Computed values

DFT (LDA) gives ordered Sn0.2Si0.8C (Imm2, #44) ((001) in-plane biaxial strain of +1%) (remark: doubtful) an electron effective mass of 0.34 m_e.

mBJ gives YLuO3 (P3m1, #156) (at the lattice parameters of LaYO3) an electron effective mass of 1.04 m_e.

DFT-r2SCAN predicts that AlGaIn2O6 (Cm, #8) has an electron effective mass of 0.26 m_e.

DFT-PBEsol predicts that AlAgK2Cl6 (Fm-3m, #225) ((001) in-plane biaxial strain of +0.8%) has an electron effective mass of 0.31 m_e.